DFT results

Formula & Space group & Case & Theory & Result \\
\hline
Pd$_{4}$AuIn & No. 12 & -1.6% (001) biaxial strain & r2SCAN & near-Fermi-level density of states (DOS, window half-width ≈ 0.2 eV) 0.401 states/eV per atom; E$_{strained}$ − E$_{unstrained}$ 4.561 meV/atom; average in-plane stress (tensile positive) -2.920 GPa \\
La$_{3}$RuPb & No. 221 & - & r2SCAN & near-Fermi-level density of states (DOS, window half-width ≈ 0.2 eV) 0.524 states/eV per atom; arithmetic mean of the Voigt and Reuss shear moduli 26.94 GPa; Hill-averaged Young's modulus 69.35 GPa; elastic stiffness constant C$_{11}$ 92.26 GPa; elastic stiffness constant C$_{12}$ 35.31 GPa; elastic stiffness constant C$_{44}$ 25.97 GPa \\
TiCrAs & No. 189 & - & HSE06 & near-Fermi-level density of states (DOS, window half-width ≈ 0.2 eV) 0.276 states/eV per atom \\
Pt$_{3}$Se$_{4}$Te$_{2}$ & No. 8 & at a pressure of 6 GPa & r²SCAN+rVV10 & near-Fermi-level density of states (DOS, window half-width ≈ 0.2 eV) 0.298 states/eV per atom \\